DFT results

CH$_3$CH$_2$I* → C$_2$H$_5$* + I* on Mo(110) already carrying 5.3 × 10¹⁴ Br adatoms/cm², cell cross-section 1.12 nm^2 by harmonic transition-state theory on r2SCAN+rVV10//rev-vdW-DF2 (remark: the same calculation in rev-vdW-DF2 missed its lab check on clean surfaces' barriers; the layer rearranges into a higher form than its reference, and a lower one may exist; any barrier to entering the layer is left out) -> base-10 logarithm of the reaction probability per incident gas molecule at 300 °C, if not blocked by the layer -0.1
reaction Rh(hfac)(CO)2* → Rh(CO)2* + hfac* on Rh(111) precovered with 23.5 B per nm², 1.57 nm² cell, hfac: hexafluoroacetylacetonate by harmonic transition-state theory on rev-vdW-DF2 (remark: this method missed its lab check on clean surfaces' barriers; the layer has a lower arrangement that the search missed; the saddle has no imaginary mode on a rigid slab; the surface itself rearranges; the search may have missed a lower arrangement of the layer; DFT didn't follow the whole path; an earlier saddle may be higher; may be too fast, as any rise to the separated fragments isn't counted) -> log₁₀ of the surface reaction probability per collision from the gas phase at 300 °C 0.0
CH$_3$CH$_2$I* → C$_2$H$_5$* + I* on Ir(111) already carrying 11.6 × 10¹⁴ F adatoms/cm², cell cross-section 1.03 nm^2 by harmonic transition-state theory on rev-vdW-DF2 (remark: this method missed its lab check on clean surfaces' barriers; any barrier to entering the layer is left out) -> base-10 logarithm of the reaction probability per incident gas molecule at 300 °C, if not blocked by the layer 0.0
reaction Ru(CH3)Cp(CO)2* → Ru(cyclo[CCHCHCHCH])(CH3)(CO)2* + H* on Ru(0001) precovered with 10.1 O per nm², cell cross-section 1.59 nm^2 by harmonic transition-state theory on rev-vdW-DF2 (remark: this method missed its lab check on clean surfaces' barriers; any barrier to entering the layer is left out; may be too fast, as any rise to the separated fragments isn't counted) -> base-10 logarithm of the reaction probability per incident gas molecule at 300 °C, if not blocked by the layer -4.7
reaction HCl* → Cl* + H* on Ni-terminated δ-Ni2Si(100) (axes b < a < c) precovered with 2.9 PF3 per nm², cell cross-section 1.05 nm^2 by harmonic transition-state theory on r2SCAN+rVV10//rev-vdW-DF2 (remark: the same calculation in rev-vdW-DF2 missed its lab check on clean surfaces' barriers; any barrier to entering the layer is left out) -> base-10 logarithm of the reaction probability per incident gas molecule at 300 °C, if not blocked by the layer 0.0